When Zn substituting for Li in LiAlO2 [P41212] (1 in 8) is calculated with r²SCAN, the substitution energy is 4.40 eV.
We ran GGA-PBE on Se substituting for As in InAlAsSb [R3m] (1 in 7) (remark: doubtful: it includes the strain energy of another functional's geometry) and found that its substitution energy is 0.19 eV.
We ran PET-OMat-S (machine-learned potential) on substitutional Br on the Se site (site 2 of 2) in CdZn4S3Se2 [#8] (sublattice concentration 1/6) and found that its substitution energy is 0.72 eV.
We ran GGA-PBE on substitutional Sn on the Al site in RuAl [#166] ((111)-oriented, in-plane biaxial strain of -1.5%, 1 of 16 sites doped) (remark: doubtful: it includes the strain energy of another functional's geometry) and found that its substitution energy is 1.58 eV.